DFT results

r²SCAN predicts that Mn3ZnAl4 (P4/nmm) has a D_calc of 4.96 g cm⁻³, a signed distance to the hull of all other phases (positive above) of 35 meV per atom, a cohesion energy of 3.42 eV atom⁻¹ and a DOS(EF) of 0.38 per eV per atom.

rev-vdW-DF2 predicts that PdAu2TiO6 (C2/m) has a D_calc of 7.75 g cm⁻³ and a signed distance to the hull of all other phases (positive above) of 165 meV per atom.

r²SCAN predicts that KBaMgF5 (P4/nmm) has a D_calc of 4.15 g cm⁻³, a signed distance to the hull of all other phases (positive above) of 29 meV per atom and a cohesion energy of 4.90 eV atom⁻¹.

r²SCAN gives ScMg2 (P63/mmc) a D_calc of 2.18 g cm⁻³, a cohesion energy of 2.44 eV atom⁻¹ and a DOS(EF) of 1.014 per eV per atom.

GGA-PBEsol predicts that Hf2N2Po (P63/mmc) has a D_calc of 11.84 g cm⁻³ and a DOS(EF) of 0.18 per eV per atom.

r²SCAN predicts that LaErAl4 (P6/mmm) has a D_calc of 5.14 g cm⁻³, a signed distance to the hull of all other phases (positive above) of 35 meV per atom and a DOS(EF) of 0.49 per eV per atom.

r²SCAN gives strontium thioaluminate (P4/nbm) a D_calc of 2.71 g cm⁻³, a signed distance to the hull of all other phases (positive above) of 15 meV per atom and a cohesion energy of 4.66 eV atom⁻¹.

r²SCAN predicts that sodium indate (R-3m) has a D_calc of 5.72 g cm⁻³, a signed distance to the hull of all other phases (positive above) of -173 meV per atom and a cohesion energy of 4.16 eV atom⁻¹.

r²SCAN gives Sr3YInO6 (R-3c) a D_calc of 5.60 g cm⁻³ and a cohesion energy of 5.55 eV atom⁻¹.

r²SCAN gives LaIrSi3 (I4mm) a D_calc of 7.61 g cm⁻³, a signed distance to the hull of all other phases (positive above) of -60 meV per atom, a cohesion energy of 5.90 eV atom⁻¹ and a DOS(EF) of 0.31 per eV per atom.

vdW-DF-cx predicts that RhTeI (P3m1) has a D_calc of 7.50 g cm⁻³, a signed distance to the hull of all other phases (positive above) of 17 meV per atom and a DOS(EF) of 0.27 per eV per atom.

r²SCAN gives La2Rh2Ga (P4/mbm) a D_calc of 8.31 g cm⁻³, a signed distance to the hull of all other phases (positive above) of 107 meV per atom, a cohesion energy of 5.06 eV atom⁻¹ and a DOS(EF) of 0.62 per eV per atom.